According to rev-vdW-DF2, outward diffusion of Cl at the Ni/Si-terminated NiSi(111) surface (axes b < a < c, 1.3 Cl atoms/nm², from its most stable site 2.15 to 4.3 Å deep to that on the surface) (remark: not checked against measurements; a whole plane shifted sideways, so it may depend on the slab's size; metastable, as a structure with a displaced host atom lies over 1 eV lower; rough, as the saddle is mainly a motion of other atoms; the saddle leads to a state with a displaced host atom) has a zero-point vibrational energy (ZPVE) correction to the barrier height of -0.01 eV.
According to DD-PBE0, Cl on O's site in amorphous In-Zn oxide (In:Zn = 2:1) (at an O site originally bonded to In at 2.10 Å, In at 2.18 Å, In at 2.26 Å, In at 2.26 Å) (remark: a learned potential made the glass; not checked against measurements; one site in one model) has a Fermi level, counted upwards from the conduction band minimum, at which the ion takes two electrons and parts into a neutral O vacancy and a distant ion (charge +1) of 0.45 eV.
At the r2SCAN+rVV10 level, Sc,V-codoped polar orthorhombic HfO2 (Pca2₁) with 3.12% Sc and 3.12% V on the cation sites (fully relaxed Hf30ScVO64 supercell, one special quasi-random structure) shows a mean Born effective charge on Sc atoms of 4.06 e, a mean Born effective charge on Hf atoms of 5.23 e, a mean Born effective charge on V atoms of 5.69 e and a mean Born effective charge on O atoms of -2.60 e.
At the r2SCAN meta-GGA level, a near-interface V_Si for HfO2/SiO2 on Si0.75Ge0.25(001) with the in-plane lattice constant of Si (depth 7.3 Å into Si0.75Ge0.25 from interface 4 (bottom Si0.75Ge0.25(001)/SiO2 interface), bonded to 1 Ge and 3 Si) (remark: one site in one model; one charge is only metastable; a nearby site is lower; a lower state of another sort isn't counted; includes a wider rearrangement of the stack; the carrier is trapped on other atoms nearby; the same calculation in HSE06 missed its lab check) shows a trap energy ET − EV for the +1/0 transition, with respect to the Si0.75Ge0.25 valence band of -0.12 eV.
According to HSE06 hybrid DFT, an N vacancy with added F near the interface of Al2O3 on Al0.25Ga0.75N(0001) (4.0 Å into the Al0.25Ga0.75N from interface 1, the Ga face, (0001), of Al0.25Ga0.75N against Al2O3) (remark: one site in one model; this method missed its lab check) has a trap energy ET − EV for the +2/0 transition, with respect to the Al0.25Ga0.75N valence band of 2.50 eV.
At the GGA-PBEsol level, cubic rocksalt (B1) ZnO doped with yttrium on 12.5% of the cation sites, charge-balanced by vacancies on 6.25% of the cation sites (fully relaxed Zn39Y6O48 supercell, one special quasi-random structure) (remark: not checked against measurements) shows an a-axis lattice parameter of 4.347 angstrom.
At the ωB97M-V/C-PCM//B3LYP-D4 level, the aqueous cleavage of the Si-N bond of SiF3-NHSiH3 (a cluster model of silicon nitride) by OH⁻ (2 further explicit waters, etchant at 1 mol/L, associative path) (remark: this method missed its lab check; ωB97M-V's Si-N barriers are far below those from measured etch rates) shows a ΔG‡ at 25 °C (maximum rise in G from the reactants or any prior minimum) of 64.0 kJ/mol and a base-10 logarithm of the per-bond Eyring rate in s⁻¹ at 25 °C and an etchant concentration of 1 mol L⁻¹ of 1.6.
At the PBE0-D3(BJ)/SMD//B3LYP-D4 level, the aqueous cleavage of the Si-O bond of Si(OH)3-OPO(OH)2 (a cluster model of phosphosilicate glass) by HO2⁻ (keeping its O-O bond) (1 M etchant, 3 more waters treated explicitly, associative channel) (remark: this method missed its lab check) shows a ΔG‡ at 25 °C (maximum rise in G from the reactants or any prior minimum) of 65.5 kJ/mol and a base-10 logarithm of the per-bond Eyring rate in s⁻¹ at 25 °C and an etchant concentration of 1 mol L⁻¹ of 1.3.
At the r2SCAN meta-GGA level, an O atom (bonded to 3 In; 3.19 Å from the defect) at interstitial H (charge -1; as H on metal; nearest metals Zn at 1.6 Å, In at 1.9 Å, In at 3.0 Å, In at 3.4 Å and In at 3.5 Å) in amorphous In-Ga-Zn oxide (In:Ga:Zn = 3:1:1) (remark: such values missed their lab check; a learned potential made the glass; usually not the lowest form at this charge) shows a NQCC C_Q for ¹⁷O of 3.76 MHz and an asymmetry ηQ of the quadrupole coupling tensor of 0.70.
At the RPBE//rev-vdW-DF2 level, the reaction HCHO* → HCO* + H* on Al-terminated NiAl(100) shows an Ea from the adsorbed reactant of 0.76 eV and a transition-state energy referenced to the vapour-phase reactant of -1.29 eV.
According to ωB97X-D3(BJ), gaseous GaCl2(iPr-amd)⁺ (doublet, cation of: dichloro(N,N'-diisopropylacetamidinato)gallium) has a zero-point energy correction of 6.748 eV.
At the ωB97X-D3(BJ) level, the bimolecular gas-phase exchange MoOF4 + Zn(C2H5)2 → MoO(C2H5)F3 + Zn(C2H5)F shows a length of the newly formed Mo–C bond in the first product of 2.11 angstrom, a first-product Mayer bond order for the newly created Mo–C bond of 1.04, a Hirshfeld atomic charge of molybdenum in product 1 of 1.02 e, a length of the newly formed Zn–F bond in the second product of 1.76 angstrom, a Mayer's bond order for the new zinc-fluorine bond in the second-listed product of 0.79 and a Hirshfeld charge on Zn in the second product of 0.56 e.
At the binary-encounter-Bethe (BEB) theory on G0W0 levels//ωB97X-D3(BJ) level, gaseous AlMe2(Me-amd) (name: (N,N'-dimethylacetamidinato)dimethylaluminium) (remark: this method missed its lab check) shows a maximum total EI cross section of 25.5 Å².
At the r2SCAN+rVV10 level, the removal of one surface atom as GaBr(g) on initially clean GaAs(110) with 4.4 adsorbed HBr molecules per nm² (lateral cell area of 1.35 nm²) (remark: not checked against measurements; an upper bound) shows a lowest-energy removal cost among the sites examined, any ligands taken off the surface of 3.67 eV.
At the BEEF-vdW on rev-vdW-DF2 geometries level, an ordered monolayer of the phosphonic acid C12H11O3P (R-PO(OH)2 → RPO3H* + ½ H2, R = biphenyl-4-yl) on bare Rh(111) surface (remark: not checked against measurements; a small difference, which magnifies errors) shows an incremental reaction energy per added molecule (3.22 → 4.02 nm⁻², negative if exothermic) of -1.8 eV and an incremental reaction energy per added molecule (4.02 → 4.60 nm⁻², negative if exothermic) of 1.9 eV.
According to DD-r2SCAN, a Zr_La-H_i pair in A-type La2O3 (ground-state configuration in each charge state) (remark: not checked against measurements) has a lowest principal elastic dipole moment at charge +2 and EF = Ev (positive sign: defect expands the lattice) of -4.3 eV, an elastic dipole tensor, middle principal component, q = +2, EF at VBM, positive if the defect expands the lattice of -0.5 eV and a maximum principal elastic dipole, charge +2, EF − E_VBM = 0 (positive for expansion) of 4.6 eV.
According to r2SCAN meta-GGA, a single interstitial Rh atom in a-ZrO2 (charge state +2, averaged over the lowest-energy site in each cell) (remark: a learned potential made the glass) has a QTAIM charge of Rh of 1.00 e and a total magnetic moment of 1 μB.
According to GGA-PBEsol, perovskite BaZrO3 with 1 Zr replaced by Ta and 1 O by N in a supercell of 8 formula units (stress-free P4 cell, most stable ordering found, pseudocubic frame with a ≤ b ≤ c) (remark: the same calculation in r2SCAN+rVV10 missed its lab check) has a soft-mode wavenumber along a of 103 cm^-1, a soft-mode wavenumber along b of 103 cm^-1, a soft-mode frequency ωs in the c direction of 116 cm^-1, a soft-mode fraction of the ionic dielectric tensor component ε_ion,aa of 0.28, a relative contribution of the soft mode to the lattice dielectric constant along b of 0.28 and a fractional soft-mode contribution to ε_ion along c of 0.37.
At the HSE06 hybrid DFT level, carbon on the oxygen site near the interface of a-Al2O3 on a-InGaZn4O7 (0.3 Å into the a-Al2O3 from interface 1) (remark: one site in one model; a metastable level; includes a wider rearrangement of the stack; this method missed its lab check) shows a (+4/+3) charge transition level above the a-InGaZn4O7 VBM of 2.13 eV, a (+3/+2) charge transition level above the a-InGaZn4O7 VBM of 1.93 eV and a (-1/-2) charge transition level above the a-InGaZn4O7 VBM of 2.45 eV.
According to r2SCAN meta-GGA, an O atom (of a hydroxyl; neighbours Zn at 1.96 Å (which has 4 O), Zn at 1.99 Å (4 O), In at 2.18 Å (4 O); H at 1.008 Å; 1.01 Å from the defect) at interstitial H (charge +1; as a hydroxyl; nearest metals Zn at 2.4 Å, Zn at 2.4 Å, In at 2.6 Å, Ga at 2.7 Å and In at 2.9 Å) in a-InGaZnO (In:Ga:Zn = 5:1:6) (remark: not checked against measurements; a learned potential made the glass; without the cell's charged background, about 0.2 eV higher per unit of positive charge; with the core hole its sign may differ) has an initial-state O 1s core-level binding energy shift relative to the O average in the defect-free film of 1.18 eV and an O 1s binding energy shift without final-state effects, relative to the same atom in the absence of the defect of 1.61 eV.
At the r2SCAN ΔSCF level, an O atom (neighbours Ga at 1.86 Å (which has 3 O), In at 2.06 Å (5 O), In at 2.11 Å (5 O); 2.39 Å from the defect) at an O vacancy (charge 0; the missing O was bonded to 2 In and 1 Ga; nearest metals Ga at 1.6 Å, In at 1.9 Å, In at 2.6 Å, Ga at 3.1 Å and In at 3.6 Å) in amorphous In-Ga oxide (In:Ga = 2:1) (remark: not checked against measurements; a learned potential made the glass) shows an O 1s core-level binding energy shift relative to the O average in the defect-free film of -0.26 eV.
According to r2SCAN meta-GGA, a Ge_Al-Hf_Al pair in AlN (net charge -2 e) (remark: such values missed their lab check, which had only other elements) has a ΔEB(Al 2p) relative to the perfect crystal (initial state, mean of 2 atoms 2.7 Å from the defect centre) of -0.96 eV, a ΔEB(Al 2p) relative to the perfect crystal (initial state, mean of 2 atoms 2.9 Å from the defect centre) of -1.13 eV, an initial-state Al 2p BE shift vs. pristine bulk (one atom at 3.3 Å from the defect center, lower-valued of 2 distinct environments there) of -0.72 eV, an initial-state ΔEB(Al 2p) w.r.t. perfect crystal (one atom at r = 3.3 Å from defect center, higher-valued of 2 site types at this r) of -0.66 eV and an initial-state Al 2p BE shift vs. pristine bulk (one atom, 3.7 Å from defect center) of -0.97 eV.
According to r2SCAN-D4/SMD//B3LYP-D4, the aqueous oxidation of the Si-Si bond of Si(OH)2-Si on an edge of a ten-atom cage cut from silicon and capped with H, as on a (100) face (a cluster model of silicon) by H2O2 with HCl (3 further explicit waters, etchant at 1 mol/L, its parts already together, multistep oxidation) (remark: this method missed its lab check) has a ΔG‡ at 25 °C (maximum rise in G from the reactants or any prior minimum) of 57.7 kJ/mol and a per-bond log10 TST rate (rate in s⁻¹) for 1 M preassociated etchant at T = 25 °C of 2.7.
At the DFT-LDA level, a bilayer of HfSSe (S-Hf-Se from the bottom) sliding from AbC AbC to AbC BcA stacking (bottom-up stacking notation, uppercase anions) (remark: not checked against measurements) shows a peak interlayer shear stress out of AbC AbC stacking of 611 MPa.
At the HSE06 on r2SCAN geometries level, substitutional Ge on the B site at the As-core 90° Shockley partial in BAs [F-43m] (Burgers vector 1/6⟨112⟩, line along ⟨110⟩, glide plane (111), core structure: glide set, with the double-period reconstruction, one defect per 13.5 Å of line) (remark: not checked against measurements) shows an equilibrium charge state q at the dislocation core for EF = E_VBM + 46% of Eg of -1 e and a thermodynamically stable defect charge state in bulk, EF at 46% of the band gap above the VBM of 1 e.
At the B2GP-PLYP-D3(BJ)//ωB97X-D3(BJ) level, the gas-phase ion-pair formation e⁻ + B(NMe2) → B⁻ + NMe2⁺ (rearranged) + e⁻ (remark: not checked against measurements) shows a thermochemical threshold Eth(0 K) of 10.64 eV.
According to r2SCAN+rVV10, antipolar orthorhombic (Pbca) Hf0.5Zr0.5O2 with Sn on 6.25% of the cation sites (clamped to the polar phase's (001) plane at +2% biaxial strain, in its own lowest orientation, one quasi-random Hf15Zr15Sn2O64 cell) (remark: not checked against measurements) has a min(apc, bpc, cpc) of 4.931 angstrom, a length of the middle pseudocubic axis of 5.137 angstrom and a longest pseudocubic lattice constant of 5.360 angstrom.
At the r2SCAN meta-GGA level, a S_O-V_Zn pair in ZnO (charge -2, Cs symmetry, local vibrational mode: the 3rd highest of 4 found about its light atoms, mainly a stretch of Zn-S, in a phonon gap) (remark: its lab check passed, but had no case like this) shows a harmonic isotope shift for ³²S → ³⁴S at the S atom of the defect of -3.4 cm^-1.
At the r2SCAN on HSE06 geometries level, Pt_C in cubic diamond (C) (charge -1, spin 3/2, about Td symmetry, nucleus: C with 3 C at 1.49 Å and 1 Pt at 1.88 Å, 1.88 Å from the atom with the most spin, mean of 4 alike) shows a local spin population from Voronoi analysis of 0.297 electrons.
According to CCSD(T)//ωB97X-D3(BJ), the electron-induced ion-pair dissociation of gaseous Mo(SiH3)F5 into SiH3⁺ and MoF5⁻ (remark: not checked against measurements; some of this molecule's thresholds have a large triples correction) has a thermochemical threshold Eth(0 K) of 5.73 eV.
At the HSE06 (partly with r2SCAN force constants) + T-matrix and Boltzmann transport level, Mo_In in InN (1E20 defects/cc, defect charge +3, free-carrier scattering off) (remark: the same calculation in r2SCAN missed its lab check on dopants that give free carriers; the defect's scattering is probably a little low; the change in the bonds probably reaches beyond the atoms calculated; from a small supercell, whose images affect the defect strongly) shows a mean defect-induced phonon scattering rate at 0.5 THz of 0.022 ns⁻¹, a mean defect-induced phonon scattering rate at 1 THz of 0.37 ns⁻¹, a mean defect-induced phonon scattering rate at 1.5 THz of 2.2 ns⁻¹, a mean defect-induced phonon scattering rate at 2 THz of 8.7 ns⁻¹, a mean defect-induced phonon scattering rate at 3 THz of 74 ns⁻¹ and a mean defect-induced phonon scattering rate at 4 THz of 95 ns⁻¹.
According to transition-state theory on r2SCAN+rVV10, the ligand transfer F* + Zn(CH3)2 → CH3* + ZnF(CH3), which hands CH3 to the added Al atom (originally bonded to 5 F) on α-AlF3(01-12) with a single AlF3 ad-unit (lateral cell area of 1.92 nm²) (remark: this method missed its lab check on barriers; the products lie above the transition state) has a base-10 logarithm of the forward rate per unoccupied site in s⁻¹, from the gas at 1 Torr, 150 °C of -3.6, a base-10 logarithm of the forward rate per unoccupied site in s⁻¹, from the gas at 1 Torr, 250 °C of -2.5, a base-10 logarithm of the forward rate per unoccupied site in s⁻¹, from the gas at 1 Torr, 350 °C of -1.8, a log10(k/s⁻¹) from the adsorbed state at 150 °C of -3.2, a log10(k/s⁻¹) from the adsorbed state at 250 °C of 0.1 and a log10(k/s⁻¹) from the adsorbed state at 350 °C of 2.3.